cuprite Cu₂O, Ti(Cu) defect | HSE06 hybrid DFT (remark: spin-orbit coupling matters here, and is left out; less sure for a partly filled d or f shell; this method missed its lab check) | transition level above valence band (+1/0) 1.66 eV | transition level below conduction band (+1/0) 0.37 eV
amorphous ternary oxide containing gallium and zinc in a mole ratio of 2 to 1, O atom (bonded to 2 Ga and 1 Zn at 1.84 to 1.97 Å), pristine structure from quench run 8 | LAK on r²SCAN geometries (remark: such values missed their lab check; a learned potential made the glass) | quadrupole coupling C_Q of ¹⁷O 4.87 MHz
gaseous MoCp2H2, name: bis(cyclopentadienyl)dihydridomolybdenum | G0W0@ωB97X-D3(BJ)//ωB97X-D3(BJ) (remark: not checked against measurements) | binding energy of occupied level 1 (counted from the highest, with levels of like energy grouped) 6.2 eV | binding energy of occupied level 2 (counted from the highest, with levels of like energy grouped) 8.8 eV | binding energy of occupied level 3 (counted from the highest, with levels of like energy grouped) 9.3 eV | binding energy of occupied level 4 (counted from the highest, with levels of like energy grouped) 9.4 eV | binding energy of occupied level 5 (counted from the highest, with levels of like energy grouped) 9.7 eV | binding energy of occupied level 6 (counted from the highest, with levels of like energy grouped) 9.8 eV
Ba-alloyed rock-salt MgO containing 4 Ba in place of Mg per 16 formula units, one SQS realization, zero-stress geometry, s.g. P1, a ≤ b ≤ c in pseudocubic notation | DFT (PBEsol) (remark: not checked against measurements; the rock-salt cell is probably only metastable; the rock-salt cell is partly reconstructed) | largest deviation of a cell angle from 90° 5.0 degrees
zircon-type HfSiO₄, Si(Hf)–Hᵢ complex, charge +2, spin 1/2, about C1 symmetry, nucleus: O with 1 Si at 1.67 Å and 1 Hf at 2.15 Å, with the most spin | HSE06 hybrid DFT | principal ¹⁷O hyperfine value (smallest in size) 67.1 MHz | principal ¹⁷O hyperfine value (middle in size) 68.1 MHz | principal ¹⁷O hyperfine value (largest in size) -281 MHz | core-polarization part of the isotropic ¹⁷O hyperfine coupling 97.8 MHz
amorphous-state ZrF₄, ligand transfer F* + AlCl(CH3)2 → Cl* + AlF(CH3)2, which hands Cl to a top Zr atom (originally bonded to 6 F), A = 1.39 nm² per surface cell | r²SCAN+rVV10 (remark: one site of one small amorphous model) | length of the new Cl-Zr bond in the product 2.32 Å
Al₃Ni₂ in P-3m1, #164, Co diffusing by the vacancy mechanism, on the Ni sublattice, in a pair with one Ni vacancy | r2SCAN meta-GGA (remark: not checked against measurements; activation energies built on it missed their lab check) | migration barrier (within the (001) plane) 2.67 eV | upper bound on the migration barrier (in all three dimensions) 2.73 eV | top of the highest hop in which the guest moves (above the lowest guest-vacancy pair) 2.67 eV
bare bixbyite In2O3(111), F atom (bonded to 2 In of the surface) of reacted XeF2 (split into FXe (on O) and F (on In)), coverage 0.56 per nm² | PBEsol ΔSCF on r²SCAN+rVV10 geometries (remark: not checked against measurements; other products may be lower) | core-level F 1s binding-energy shift (relative to F bonded to Xe in gaseous XeF2) -2.85 eV
capacitor stack at 0 V (film: wurtzite Al₀.₆₇Sc₀.₃₃N (0001), both electrodes: Ru (0001)), 8 cation planes thick, ordered alloy with zigzag chains of the rarer cation, hcp Ru strained to fit the film, abrupt single-domain model, with 1 N added for each outermost cation at its top interface, polarized toward the top interface, planes counted from the interface that the polarization points away from | r²SCAN+rVV10 (remark: not checked against measurements) | density of states at the Fermi level in cation plane 1 0.026 per eV per cation | density of states at the Fermi level in cation plane 2 0.0028 per eV per cation | density of states at the Fermi level in cation plane 3 0.00033 per eV per cation | density of states at the Fermi level in cation plane 4 5.3e-05 per eV per cation | density of states at the Fermi level in cation plane 5 4.6e-05 per eV per cation | density of states at the Fermi level in cation plane 6 0.00027 per eV per cation
HI on the (321) surface of molybdenum precovered with 6.3 iodine atoms per nm², lateral cell area: 1.11 nm² | rev-vdW-DF2 (remark: an adsorbed state may be short-lived) | net Bader charge on the adsorbate -0.01 e | work function change on adsorption -0.12 eV | highest harmonic wavenumber of the adsorbate 1668 cm-1
amorphous In-Zn oxide (In:Zn = 1:3), Zn atom (with a share of the trapped electrons; neighbours O at 1.98, 2.05 and 2.10 Å; nearest metal Zn at 2.45 Å; 4.29 Å from the defect) at interstitial H (charge -1; as a hydroxyl; nearest metals Zn at 2.4 Å, Zn at 2.4 Å, Zn at 2.7 Å, Zn at 2.8 Å and Zn at 2.9 Å) | HSE06 ΔSCF on r²SCAN geometries (remark: not checked against measurements; a learned potential made the glass; it may ionize in a larger cell; metals trap two of the electrons, and in HSE06 such forms are almost never as stable as charge +1; includes a lasting rearrangement of the glass; without the cell's charged background, about 0.2 eV higher per unit of positive charge) | core-level Zn 2p binding-energy shift (relative to its element's mean in the defect-free film) -0.19 eV
lithium- and tantalum-codoped wurtzite GaN, with 4.17% and 4.17% of cation sites occupied, respectively, zero stress, one Ga₄₄Li₂Ta₂N₄₈ special quasirandom structure (SQS) | DFT-LDA (remark: not checked against measurements) | longitudinal sound speed along c at open circuit 7.62 km/s
amorphous indium gallium zinc oxide with an atomic ratio of In:Ga:Zn = 1:3:2, O atom (bonded to 2 Ga and 1 Zn; 3.55 Å from the defect) at interstitial H (charge +1; as a hydroxyl; nearest metals Ga at 2.4 Å, Zn at 2.6 Å, In at 3.0 Å, Ga at 3.1 Å and Zn at 3.3 Å) | LAK on r²SCAN geometries (remark: such values missed their lab check; a learned potential made the glass) | quadrupole coupling C_Q of ¹⁷O -3.48 MHz
the reaction Ru(Me-amd)2(CO)2* → Ru(CH3NC(CH3)NCH2)(Me-amd)(CO)2* + H* on Ru(10-15) precovered with 5.9 CH3 per nm², 1.69 nm² cell, Me-amd: N,N'-dimethylacetamidinate | optB88-vdW//rev-vdW-DF2 (remark: the same calculation in rev-vdW-DF2 missed its lab check on clean surfaces' barriers; the layer rearranges into a higher form than its reference, and a lower one may exist; the search may have missed a lower arrangement of the layer) | activation barrier from the adsorbed reactant 1.01 eV | energy of the transition state relative to the gas-phase reactant -1.09 eV | energy of the transition state less that on the clean surface, both relative to the gas 3.59 eV
aqueous equilibrium [Ce(H2O)9]⁴⁺ + NO3⁻ ⇌ [Ce(NO3)(H2O)8]³⁺ + H2O, ligand, in any protonation state: nitrate | r²SCAN-D4/SMD//B3LYP-D4 with no outer waters (remark: the same calculation in ωB97M-V/SMD missed its lab check; the method's mean absolute error on like measurements is 10.1 log units) | log10 of the binding constant at 25 °C 4.6
SiHCl2 adsorbed on Si-terminated MnP-type RhSi(011) (axes b < a < c) precovered with 20.2 Rh per nm², 1.58 nm² cell | r²SCAN+rVV10//rev-vdW-DF2 (remark: the same calculation in rev-vdW-DF2 missed its lab check on clean surfaces) | formation energy (against HCl(g), SiH4(g) and H2(g)) -4.83 eV